{"compound": "beta-trisilicon tetranitride", "system": "boron at the silicon position (BSi), charge 0, spin 1/2, about Cs symmetry, nucleus: N with 1 B at 1.58 Å and 2 Si at 1.73 Å, 2.64 Å from the atom with the most spin, mean of 2 alike", "method": "HSE06 hybrid DFT", "isotropic ¹⁴N hyperfine coupling a [MHz]": 2.16, "axial ¹⁴N hyperfine coupling b (A∥ = a + 2b) [MHz]": 1.28, "quadrupole coupling eQVzz/h of ¹⁴N [MHz]": -2.60, "field-gradient asymmetry η": 0.40, "net spin on the atom (in its Voronoi cell) [electrons]": 0.020, "net s spin on the atom (in its PAW sphere) [electrons]": 0.001}
{"compound": "sinoite (disilicon dinitride oxide)", "system": "missing silicon atom (VSi), charge +1, spin 1/2, about C1 symmetry, nucleus: N with 3 Si at 1.72 to 1.74 Å, 2.48 Å from the atom with the most spin", "method": "DD-PBE0 on HSE06 geometries", "remark": "the state is in doubt", "isotropic ¹⁴N hyperfine coupling a [MHz]": 12.0, "axial ¹⁴N hyperfine coupling b (A∥ = a + 2b) [MHz]": 9.21, "quadrupole coupling eQVzz/h of ¹⁴N [MHz]": -1.32, "net spin on the atom (in its Voronoi cell) [electrons]": 0.160}
{"compound": "aluminium nitride", "system": "carbon at the nitrogen position (CN), charge +1, spin 1, about C1 symmetry, nucleus: N with 4 Al at 1.85 to 1.92 Å, 3.14 Å from the atom with the most spin, mean of 2 alike", "method": "DD-PBE0 on HSE06 geometries", "isotropic ¹⁴N hyperfine coupling a [MHz]": 1.83, "axial ¹⁴N hyperfine coupling b (A∥ = a + 2b) [MHz]": 1.54, "quadrupole coupling eQVzz/h of ¹⁴N [MHz]": 0.38, "net spin on the atom (in its Voronoi cell) [electrons]": 0.052}
{"compound": "alpha-aluminium oxide", "space_group": "R-3c", "system": "interstitial nitrogen (N_i), charge +2, spin 1/2, about C1 symmetry, nucleus: N with 2 O at 1.33 to 1.37 Å and 1 Al at 1.92 Å, part of the defect and with the most spin", "method": "PBEsol on HSE06 geometries", "remark": "a lower, rearranged state exists", "isotropic ¹⁴N hyperfine coupling a [MHz]": 32.7, "axial ¹⁴N hyperfine coupling b (A∥ = a + 2b) [MHz]": 38.6, "quadrupole coupling eQVzz/h of ¹⁴N [MHz]": 5.29, "net spin on the atom (in its Voronoi cell) [electrons]": 0.605}
{"compound": "h-BN", "space_group": "P63/mmc", "system": "interstitial H next to interstitial H, at the measured lattice, charge -1, spin 1/2, about C2h symmetry, nucleus: N with 3 B at 1.44 to 1.46 Å, 3.15 Å from the atom with the most spin, mean of 4 alike", "method": "r2SCAN on HSE06 geometries", "remark": "this charge is never the stable one; in a test radical the isotropic part was over 25% off the all-electron value", "isotropic ¹⁴N hyperfine coupling a [MHz]": 0.18, "axial ¹⁴N hyperfine coupling b (A∥ = a + 2b) [MHz]": 0.26}
{"compound": "gallium(III) nitride", "system": "titanium at the gallium position (TiGa), charge 0, spin 1/2, about Cs symmetry, nucleus: N with 3 Ga at 1.93 to 1.94 Å and 1 Ti at 2.01 Å, 2.01 Å from the atom with the most spin, mean of 2 alike", "method": "DD-PBE0 on HSE06 geometries", "isotropic ¹⁴N hyperfine coupling a [MHz]": -3.42, "axial ¹⁴N hyperfine coupling b (A∥ = a + 2b) [MHz]": 0.55, "quadrupole coupling eQVzz/h of ¹⁴N [MHz]": -1.65, "net spin on the atom (in its Voronoi cell) [electrons]": 0.013}
{"compound": "α-quartz silicon dioxide", "system": "gallium at the silicon position paired with nitrogen at the oxygen position (GaSi–NO), charge +1, spin 1/2, about C1 symmetry, nucleus: N with 1 O at 1.33 Å, 1 Si at 1.82 Å and 1 Ga at 1.95 Å, part of the defect and with the most spin", "method": "HSE06 hybrid DFT", "isotropic ¹⁴N hyperfine coupling a [MHz]": 38.8, "axial ¹⁴N hyperfine coupling b (A∥ = a + 2b) [MHz]": 35.6, "quadrupole coupling eQVzz/h of ¹⁴N [MHz]": 4.88, "field-gradient asymmetry η": 0.89, "net spin on the atom (in its Voronoi cell) [electrons]": 0.671, "net s spin on the atom (in its PAW sphere) [electrons]": 0.022}
{"compound": "indium gallium zinc oxide", "space_group": "P2/m", "system": "aluminum at the gallium position paired with nitrogen at the oxygen position (AlGa–NO), Ga and Zn ordered in rows, charge +2, spin 1/2, on the O site with 2 Ga and 2 Zn at a mean 1.99 Å, about Cs symmetry, nucleus: N with 1 O at 1.37 Å, 1 Al at 1.85 Å and 2 Zn at 2.11 to 2.12 Å, part of the defect and with the most spin", "method": "PBEsol on HSE06 geometries", "isotropic ¹⁴N hyperfine coupling a [MHz]": 12.2, "axial ¹⁴N hyperfine coupling b (A∥ = a + 2b) [MHz]": 24.1, "quadrupole coupling eQVzz/h of ¹⁴N [MHz]": -5.88, "net spin on the atom (in its Voronoi cell) [electrons]": 0.456}
{"compound": "4H-carborundum", "system": "carbon interstitial paired with interstitial nitrogen (C_i–N_i), 4H polytype, charge 0, spin 1/2, about C1 symmetry, nucleus: N with 1 C at 1.43 Å and 2 Si at 1.65 to 1.72 Å, part of the defect, 2.22 Å from the atom with the most spin", "method": "PBEsol on HSE06 geometries", "remark": "this charge is never the stable one", "isotropic ¹⁴N hyperfine coupling a [MHz]": -0.19, "axial ¹⁴N hyperfine coupling b (A∥ = a + 2b) [MHz]": -0.46, "net spin on the atom (in its Voronoi cell) [electrons]": 0.019}